Calculated properties

Within r2SCAN+rVV10, Rb6O2Se [P31m] is found to have a Rb-projected mean phonon frequency of 81 cm⁻¹, an O-projected mean phonon frequency of 230 cm⁻¹ and a Se-projected mean phonon frequency of 91 cm⁻¹. ordered TiGe₀.₂₅Si₁.₇₅ [I2₁2₁2₁, orthorhombic] was studied in r²SCAN, where its Ti-projected mean phonon frequency equals 275 cm⁻¹, its Ge-projected mean phonon frequency equals 176 cm⁻¹ and its Si-projected mean phonon frequency equals 276 cm⁻¹. Nb3Te [Pm-3n] was studied in r²SCAN, where its Nb-projected mean phonon frequency equals 177 cm⁻¹ and its Te-projected mean phonon frequency equals 146 cm⁻¹. RhAsO4 [I41md] was studied in r²SCAN, where its Rh-projected mean phonon frequency equals 277 cm⁻¹, its As-projected mean phonon frequency equals 273 cm⁻¹ and its O-projected mean phonon frequency equals 499 cm⁻¹. TaGaBa₄O₈ [Cmmm, orthorhombic] was studied in r²SCAN, where its Ba-projected mean phonon frequency equals 111 cm⁻¹, its Ga-projected mean phonon frequency equals 205 cm⁻¹, its Ta-projected mean phonon frequency equals 182 cm⁻¹ and its O-projected mean phonon frequency equals 371 cm⁻¹. Within r2SCAN+rVV10, In₂CuAgTe₄ [I4̄2m, tetragonal] is found to have an average phonon frequency of 110 cm⁻¹, a Debye temperature ΘD based on the mean phonon frequency ⟨ω⟩ of 211 K, a largest frequency gap in the phonon band structure of 8 cm⁻¹, a vibrational zero-point energy of 20.5 meV atom⁻¹ and a specific heat at constant volume at 298 K of 0.213 kJ/(kg K). Within r2SCAN+rVV10, V₂Ba₃S₇ [P6₃, hexagonal] is found to have a Ba-projected mean phonon frequency of 84 cm⁻¹, a V-projected mean phonon frequency of 260 cm⁻¹ and a S-projected mean phonon frequency of 219 cm⁻¹. RhAuO₂ [P6₃/mmc, hexagonal] was studied in r²SCAN, where its Au-projected mean phonon frequency equals 101 cm⁻¹, its Rh-projected mean phonon frequency equals 262 cm⁻¹ and its O-projected mean phonon frequency equals 525 cm⁻¹.